{"formula": "interstitial H in amorphous Ga-Sn-O with an Ga/Sn atomic ratio of 1/1", "case": "mean over sites", "xc": "HISS + transition-state theory with r2SCAN prefactors", "remark": "a learned potential made the glass; not checked against measurements; only 5 of 12 sites gave a value", "order of magnitude (log10) of the per-second rate of the lowest-barrier hop from H on metal to hydroxyl at 100 °C, charge -1": 1.5, "order of magnitude (log10) of the per-second rate of the lowest-barrier hop from H on metal to hydroxyl at 250 °C, charge -1": 4.9, "order of magnitude (log10) of the per-second rate of the lowest-barrier hop from H on metal to hydroxyl at 400 °C, charge -1": 6.8}
{"formula": "solid Eu(C4H14NSi2)3(thf)2 (C4H14NSi2 has SMILES C[SiH](C)[N-][SiH](C)C)", "case": "molecular crystal, space group P21/c, 4 formula units per primitive cell", "xc": "PBE0-D4//rev-vdW-DF2", "remark": "the same calculation in rev-vdW-DF2 missed its lab check on differences between like compounds", "static sublimation energy without vibrational contributions [kJ mol⁻¹]": 146.7, "estimated sublimation enthalpy ΔH_sub at 298 K (static ΔE_sub − 2RT) [kJ mol⁻¹]": 141.7, "D4 dispersion correction to the static sublimation energy [kJ mol⁻¹]": 168.5}
{"formula": "amorphous Ga-Zn oxide (Ga:Zn = 2:1)", "case": "O atom (bonded to 3 Ga and 1 Zn; to 2 Ga and 1 Zn without the defect; 3.85 Å from the defect) at interstitial H (charge -1; as H on metal; nearest metals Ga at 1.5 Å, Zn at 2.4 Å, Ga at 2.5 Å, Ga at 2.9 Å and Ga at 3.3 Å)", "xc": "LAK on r2SCAN geometries", "remark": "such values missed their lab check; a learned potential made the glass; usually not the lowest form at this charge", "electric quadrupole coupling constant C_Q of the O-17 nucleus [MHz]": 3.06}
{"formula": "CH₂CHNH₂ adsorbate on the Co/Si-terminated CoSi₂(110) facet", "xc": "RPBE//rev-vdW-DF2", "remark": "the same calculation in rev-vdW-DF2 missed its lab check", "energy of adsorption (negative = exothermic) [eV]": -0.64, "formation energy relative to CH₄(g), NH₃(g) and H₂(g) [eV]": 2.39}
{"formula": "amorphous phase of In-Ga-Zn-O with 1:2:1 cation stoichiometry", "case": "Ga atom (neighbours O at 1.84, 1.88, 1.88 and 1.93 Å; nearest metal Ga at 2.85 Å; 2.32 Å from the defect) at an O vacancy holding one H (charge 0; as H on metal; the missing O was bonded to 1 In and 2 Ga; nearest metals Ga at 1.8 Å, Ga at 2.3 Å, Ga at 3.1 Å, In at 3.4 Å and Ga at 3.5 Å)", "xc": "HSE06 on r2SCAN geometries", "remark": "a learned potential made the glass; this form is never the stable one in HSE06", "integrated s spin density within the atom's PAW sphere [electrons]": 0.003, "p-orbital spin population in the atom's PAW sphere [electrons]": 0.002, "d-orbital spin population in the atom's PAW sphere [electrons]": 0.000}
{"formula": "gaseous WO(NH2)2", "case": "name: diamidooxotungsten", "xc": "binary-encounter-Bethe (BEB) theory on G0W0 levels//ωB97X-D3(BJ)", "remark": "not checked against measurements", "total cross section for ionization by electron impact at 8 eV [Å²]": 0.362, "total cross section for ionization by electron impact at 10 eV [Å²]": 0.996, "total cross section for ionization by electron impact at 12 eV [Å²]": 1.74, "total cross section for ionization by electron impact at 15 eV [Å²]": 3.37, "total cross section for ionization by electron impact at 20 eV [Å²]": 6.09, "total cross section for ionization by electron impact at 30 eV [Å²]": 9.70}
{"formula": "interstitial H in amorphous Ga-Zn oxide (Ga:Zn = 1:2)", "case": "156-atom sample no. 4, Fermi level at the conduction band minimum, against ½H2", "xc": "DD-PBE0", "remark": "a learned potential made the glass; not checked against measurements; includes a lasting rearrangement of the glass", "defect formation energy at the lowest-energy site (q = -1, OH beside two trapped electrons) [eV]": -0.25}
{"formula": "(101) surface of α-cristobalite SiO₂ with 4.9 Q³ silanols/nm²", "case": "band of the O-H stretch of weakly hydrogen-bonded OH bonded to Si (mixed with the O-H stretch of weakly hydrogen-bonded OH bonded to Hf and Si; one mode per cell) at the reacting site after the step O-HfBr3* + H → O-HfBr2* + HBr (earlier: HfBr4 binds at O-H and loses Br as HBr), 1.6 nm² cell", "xc": "r2SCAN+rVV10", "remark": "such values missed their lab check in r2SCAN+rVV10; the product may have lower forms", "ν̃_harm [cm^-1]": 3573, "harmonic vibrational frequency upon H-to-D isotopic substitution [cm^-1]": 2603}
{"formula": "cubic Y₂O₃", "sg": "Ia3̄", "case": "F_O-Ca_Y complex, charge 0, on the Y site with 6 O at 2.28 Å", "xc": "r2SCAN", "remark": "such values missed their lab check", "defect-induced change in the 1s binding energy of one oxygen atom 5.2 Å from the center of the defect (initial-state model, relative to the perfect crystal) [eV]": 0.17}
{"formula": "single Ta adatom at an A step (with a square microfacet) of Al(111)", "xc": "PBEsol", "remark": "the same calculation in r2SCAN+rVV10 missed its lab check on metal adatoms; a lower site may have been missed; the adatom is metastable, as it's lower once it enters or rearranges the surface", "E_ads(step foot) relative to the gas-phase atom (negative = exothermic) [eV]": -6.702}
{"formula": "indium gallium oxide (amorphous, 1 In per 2 Ga)", "case": "O atom (bonded to 2 Ga; 2.08 Å from the defect) at interstitial H (charge -1; as a hydroxyl; nearest metals Ga at 2.5 Å, In at 2.7 Å, Ga at 3.1 Å, In at 3.2 Å and Ga at 3.2 Å)", "xc": "r2SCAN", "remark": "such values missed their lab check; a learned potential made the glass; the structure isn't a minimum in HSE06; metals trap two of the electrons, and in HSE06 such forms are almost never as stable as charge +1; includes a lasting rearrangement of the glass", "electric quadrupole coupling constant C_Q of the O-17 nucleus [MHz]": 5.15, "η (EFG)": 0.67}
{"formula": "surface reaction SiH₃CH₃* → CH₃* + SiH₃* over Si-terminated C54-phase TiSi₂(111) pre-covered by 8.8 Br atoms per square nanometre", "case": "1.36 nm² cell", "xc": "harmonic transition-state theory on rev-vdW-DF2", "remark": "this method missed its lab check on clean surfaces' barriers; the surface itself rearranges; an adsorbed state may be short-lived; the layer has a lower arrangement that the search missed; the search may have missed a lower arrangement of the layer; may include a further rebuilding of the surface; the layer is metastable; only an estimate, as no saddle converged", "log10 of the forward rate constant in s⁻¹ at 200 °C": -13.2, "log10 of the forward rate constant in s⁻¹ at 300 °C": -9.3, "log10 of the forward rate constant in s⁻¹ at 400 °C": -6.5}
{"formula": "MoP", "sg": "P6̄m2", "case": "vacancy-mediated migration of Ir, on P's site, paired with a vacancy of P", "xc": "RPBE on r2SCAN geometries", "remark": "not checked against measurements; an upper bound; activation energies built on it missed their lab check", "Em in the (001) plane [eV]": 1.79, "upper bound on the migration barrier for three-dimensional diffusion [eV]": 3.28, "peak energy of the highest impurity–vacancy exchange step, measured from the most strongly bound impurity–vacancy pair [eV]": 1.17}
{"formula": "an O vacancy with added F near the interface of monoclinic HfO2(001) on amorphous SiO2", "case": "2.0 Å into the amorphous SiO2 from interface 1", "xc": "TASK", "remark": "one site in one model; the same calculation in HSE06 missed its lab check", "E(+1/-1) − Ev, m-HfO₂ [eV]": 4.12}
{"formula": "the aqueous cleavage of the Si-Si bond of Si(OH)3-Si(SiH3)(GeH3)2 (a cluster model of SiGe) by HF", "case": "3 further explicit waters, etchant at 1 mol/L, associative path", "xc": "ωB97M-V/SMD//B3LYP-D4", "remark": "this method missed its lab check", "gas-phase electronic contribution to the activation free energy at 25 °C [kJ mol⁻¹]": 6.3, "ΔΔG‡_solv (continuum model, 25 °C) [kJ mol⁻¹]": -18.0, "zero-point correction to the Gibbs free energy barrier at 25 °C [kJ mol⁻¹]": 11.8, "thermal enthalpy term ΔH‡_therm of the Gibbs energy of activation at 25 °C [kJ mol⁻¹]": -2.4, "−TΔS contribution to ΔG‡ at 25 °C [kJ mol⁻¹]": 56.8}
{"formula": "Ge(100)-(2×1), with one OH and one H on each dimer, and every OH on the same side of the row", "case": "etch step (*Ge)2(*GeH)Ge(OH) + HF(g) → (*Ge)2(*GeH)GeF + H2O(g) (HF replacing OH), at the Ge that starts bonded to O at 1.80, Ge at 2.44, Ge at 2.45 and Ge at 2.52 Å, whose 1.80 Å bond breaks, 1.28 nm² cell", "xc": "HSE06-D3(BJ)//r2SCAN+rVV10", "remark": "its k-points omit Γ, so the gap may be too wide", "lowest unoccupied energy level of the slab relative to vacuum after the reaction step and removal of any gaseous product [eV]": -3.82}
{"formula": "the transition state of the gas-phase abstraction Rh(Me-amd)(CO)2 + NH2 → Rh(CH3NC(CH2)NCH3)(CO)2 + NH3", "case": "doublet path; Me-amd: N,N'-dimethylacetamidinate", "xc": "ωB97X-D3(BJ)", "abs(ν_imag) [cm^-1]": 1818, "net Hirshfeld charge on the first reactant moiety [e]": 0.02, "α minus β electron population on the first reactant's atoms": 0.43}
{"formula": "clean rutile SnO₂(110)", "case": "O atom (in C2H3O2; bonded to C, and to Sn of the surface; one of 2 alike) of reacted acetic acid (split into C2H3O2 (on Sn) and H (on O)), coverage 0.78 per nm²", "xc": "PBEsol ΔSCF on r2SCAN+rVV10 geometries", "remark": "not checked against measurements; other products may be lower", "O 1s binding energy minus that of O bonded to C in gaseous AcOH [eV]": 0.21}
{"formula": "TS of the protolysis PtF₆(g) + CH₃CH₂OH(g) → Pt(CH₃CH₂O)F₅(g) + HF(g)", "case": "triplet path, step 1 of 2", "xc": "ωB97X-D3(BJ)", "abs(ν_imag) [cm^-1]": 176, "net Hirshfeld charge on the first reactant moiety [e]": -0.26, "α minus β electron population on the first reactant's atoms": 1.00}
{"formula": "the reaction AlCl2* → AlCl* + Cl* on Al/Co-terminated CoAl(110) precovered with 5.5 P per nm²", "case": "0.91 nm² cell", "xc": "r2SCAN+rVV10//rev-vdW-DF2", "remark": "the same calculation in rev-vdW-DF2 missed its lab check on clean surfaces' barriers; the saddle has no imaginary mode on a rigid slab; the surface itself rearranges; the energy of spin polarization is rev-vdW-DF2's; the slab's lower magnetic state isn't used", "difference in gas-referenced transition-state energy between the covered and clean surfaces (covered − clean) [eV]": 0.87}
{"formula": "NbP", "sg": "I4₁md", "case": "unsupported 1.09-nm-thick nanosheet with (112) faces, made, 10 atomic layers, unlike faces with the top one Nb-terminated, with 3.4 H atoms/nm² adsorbed in an ordered layer on the top face", "xc": "RPBE on rescaled r2SCAN geometries", "remark": "this method missed its lab check on elements' work functions", "mean work function φ (upper and lower surfaces) [eV]": 4.07}
{"formula": "cubic diamond (C)", "case": "point defect Bi_C, neutral, 1 unpaired electron, 1e20 defects/cm³", "xc": "PBEsol (partly with r2SCAN force constants) + T-matrix and Boltzmann transport", "remark": "the same calculation in r2SCAN missed its lab check; leaves out scattering by the defect's spin or reorientation; from a small supercell, whose images affect the defect strongly", "lattice thermal conductivity at 300 K with defect scattering from the mass difference only [W/mK]": 488, "κ_lat at 300 K with the defect modeled as a pure force-constant perturbation [W/mK]": 602}
{"formula": "polar orthorhombic (Pca21) ZrO₂ with Sc on 6.25% of the cation sites and H on 3.12% of the anion sites", "case": "stress-free, one quasi-random Zr30Sc2O62H2 cell, single domain, axis 1 the long one and 3 along the polarization as counted from fluorite", "xc": "r2SCAN", "remark": "not checked against measurements", "e33 [C m⁻²]": -1.29, "e31 [C m⁻²]": -1.77, "e32 [C m⁻²]": -1.78, "e15 [C m⁻²]": -0.29, "e24 [C m⁻²]": 0.64}
{"formula": "zinc-blende ZnS", "sg": "F4̄3m", "case": "point defect Fe_Zn", "xc": "DD-RSH-CAM", "remark": "this method missed its lab check on levels", "zero-phonon line energy E_ZPL for capture of an electron by the defect with charge +1 [eV]": 2.91, "E_rel (e⁻ capture at q = +1) [eV]": 0.39, "average phonon energy for electron capture in charge state +1 [meV]": 40, "lower bound on the HR factor for electron capture at charge +1": 9.7, "configuration-coordinate crossing-point barrier for electron capture by the +1 charge state [eV]": 4.10, "luminescence band maximum for radiative capture of an electron by the defect with charge +1 [eV]": 2.52}
{"formula": "elementary step CH₃N(CH₃)CH₂CH₂NCH₃* + * → CH₃N(CH₃)CH₂CH₂NCH₂* + H* on Ni₂Al₃(101̄1) with Al termination", "xc": "harmonic transition-state theory on RPBE//rev-vdW-DF2", "remark": "the barrier may be too low, as DFT didn't follow the whole path", "log10 of the forward rate constant in s⁻¹ at 200 °C": 3.0, "log10 of the forward rate constant in s⁻¹ at 300 °C": 4.8, "log10 of the forward rate constant in s⁻¹ at 400 °C": 6.0, "log10 of the site-normalized backward rate constant in s⁻¹ at unit coverages, 300 °C": 2.5}
{"formula": "the reaction Si3H8* → SiH3SiH2SiH2* + H* on Si-terminated tetragonal WSi2(112) precovered with 9.6 Si per nm²", "case": "1.24 nm² cell", "xc": "harmonic transition-state theory on r2SCAN+rVV10//rev-vdW-DF2", "remark": "the same calculation in rev-vdW-DF2 missed its lab check on clean surfaces' barriers", "log10 of the forward rate constant in s⁻¹ at 200 °C": 7.8, "log10 of the forward rate constant in s⁻¹ at 300 °C": 8.5, "log10 of the forward rate constant in s⁻¹ at 400 °C": 9.0, "log₁₀ of the surface reaction probability per collision from the gas phase at 300 °C": -2.0}
{"formula": "amorphous ZrO2 on amorphous Al2O3", "case": "Al atom (bonded to 5 O at 1.81 to 2.05 Å; 1.8 Å from the defect's centre; 1.7 Å into the amorphous Al2O3 from the interface) at an O vacancy (charge +1; spin moment 1 μB; 0.1 Å into the amorphous Al2O3 from the interface) in a stack", "xc": "r2SCAN ΔSCF on HSE06 geometries", "remark": "atoms' shifts narrowly missed their lab check; one small model of the interface; the mean of any spin-split line; atoms move off their sites; the defect has rebonded away from its first site; the frozen core made Al's shifts 12% off in test molecules", "Al 2p chemical shift relative to the same atom in the absence of the defect [eV]": 0.39}
{"formula": "Pd₂Si", "sg": "P6̄2m", "case": "point defect Fe_Si, the lowest of the inequivalent sites", "xc": "PBEsol on r2SCAN geometries", "remark": "not checked against measurements", "heat of solution of iron (references: bulk Fe and bulk Si) [eV]": 2.55}
{"formula": "adsorbed Ga monomer on clean θ-TaN(0001) (Ta-terminated)", "xc": "rev-vdW-DF2", "remark": "the same calculation in r2SCAN+rVV10 missed its lab check on barriers", "Ea for hopping along the fast-diffusion direction [eV]": 0.201}
{"formula": "cubic InP", "sg": "F4̄3m", "case": "S_P-C_P complex, in its lowest form at each charge", "xc": "DD-r2SCAN", "relaxation volume of the defect with charge 0 [Å^3]": -20.5, "minimum dE_f/dε over defect orientations for biaxial tensile strain in the (001) plane, charge state 0 [meV/%]": 78, "biaxial strain coefficient of the defect formation energy ((001) plane, tensile positive), highest value over all orientations, charge state 0 [meV/%]": 85, "strain derivative of the defect formation energy for uniaxial stress along [110] (tensile strain positive), charge state 0, minimum over defect orientations [meV/%]": 35, "strain derivative of the defect formation energy for uniaxial stress along [110] (tensile strain positive), charge state 0, maximum over defect orientations [meV/%]": 43}
{"formula": "α-quartz GeO2", "sg": "P3121", "case": "interstitial H next to interstitial H, charge 0, C2 symmetry, local vibrational mode: the highest of 5, mainly a stretch of H-H", "xc": "PBEsol at r2SCAN's lattice", "ν_harm [cm^-1]": 4175}
{"formula": "transition state of the gas-phase oxidative addition Ru(CH3)Cp(CO) + CH3CH2I → Ru(C2H5)(CH3)CpI(CO)", "case": "singlet path", "xc": "ωB97X-D3(BJ)", "abs(ν_imag) [cm^-1]": 450, "net Hirshfeld charge on the first reactant moiety [e]": -0.05}